Simulation summary

monoclinic Na$_3$Mn$_2$BiO$_6$ (sodium manganese bismuth oxide) (space group C2, No. 5), (001) biaxial strain, ε = +2.25% by DD-r²SCANH => computed smallest direct gap 2.669 eV, largest atomic spin magnetic moment 3.783 Bohr magnetons
trigonal NaLiTiF$_6$ (sodium lithium titanium fluoride) (space group P312, No. 149) by DFT (r2SCAN) => computed smallest direct gap 5.361 eV
triclinic C$_{30}$H$_{32}$N$_2$O$_2$ (space group P$\bar{1}$, No. 2), pressurized to 4 GPa by DD-RSH-CAM => computed smallest direct gap 2.049 eV
rhombohedral MgZn$_5$Se$_6$ (magnesium zinc selenide) (space group R3, No. 146), constrained to the MgCd$_5$Se$_6$ lattice by DFT (r2SCAN) => computed smallest direct gap 1.294 eV
C4H6N4O4 (space group R-3), at 6 GPa by HSE06+D3(BJ) => computed smallest direct gap 4.093 eV
tetragonal K$_2$GeI$_6$ (space group I4/m, No. 87) by TPSSh => computed smallest direct gap 0.914 eV
NOCl (space group Pnma) by GW (G0W0 from r²SCAN) => computed smallest direct gap 3.105 eV
tetragonal Ti$_2$Pb$_3$O$_5$F$_4$ (space group I4/mmm, No. 139), pressurized to 8 GPa by hybrid DFT (HSE06) => computed smallest direct gap 3.128 eV
K2Al2Se3S (space group Pm), on the lattice of Rb2Al2Se3S by DFT (PBEsol) => computed smallest direct gap 2.732 eV
rhombohedral NaLi$_3$Au$_4$Br$_8$ (sodium lithium gold bromide) (space group R$\bar{3}$m, No. 166), (0001) plane strained biaxially by +2.4%, remaining dimensions unchanged by hybrid DFT (HSE06) => computed smallest direct gap 4.045 eV, strain energy per atom 2.091 meV per atom, ⟨σ$_∥$⟩ (tension positive) 0.508 GPa
orthorhombic MgSc$_2$O$_4$ (magnesium scandium oxide) (space group Cmce, No. 64) by DFT (r2SCAN) => computed smallest direct gap 3.978 eV
triclinic Hg$_2$Cu$_4$SiGeS$_4$Se$_4$ (space group P1, No. 1), pressurized to 2 GPa by OFR2 => computed smallest direct gap 0.148 eV